{"formula": "Pb4SSeTe2", "sg": "C2/m, No. 12", "xc": "DFT-PBE", "average Pb-site bond length (6 nearest neighbors) [Å]": 3.169}
{"formula": "Pb2SiGeO8", "sg": "Pm, No. 6", "xc": "DFT-PBE", "average Pb-site bond length (6 nearest neighbors) [Å]": 2.171}
{"formula": "Pb8Se7Te", "sg": "C2/m, No. 12", "xc": "DFT (r2SCAN)", "average Pb-site bond length (6 nearest neighbors) [Å]": 3.112}